## non-crystalline Al$_2$O$_3$ with 7.2 surface OH groups per square nanometer, reaction C10H23OSi* + H* → C10H24OSi at a full inhibitor layer of (dimethylamino)dimethyl(octyl)silane (bound by SiMe2(nOct)(NMe2) + H* → SiC10H23* + C2H7N; 2.7 per nm²), in-plane cell area 1.11 nm²
ωB97M-V//r2SCAN+rVV10 results
remark: r2SCAN+rVV10 missed its lab check on layers' densities and losses; crowded by its periodic images; one patch of a glass that a learned potential made; the slab has a lower form
activation barrier: 0.48 eV